DFT results

Si4O5N2/Si(001) stack, added Cl atom (bonded to 1 Si at 2.07 Å; 4.3 Å into the amorphous Si4O5N2 from the interface) at a Si dangling bond (backed by two N and one O) with added Cl (charge 0; 4.2 Å into the amorphous Si4O5N2 from the interface) in a stack; hybrid DFT (HSE06) (remark: one small model of the interface); ground-state IAO charge of Cl: -0.30 e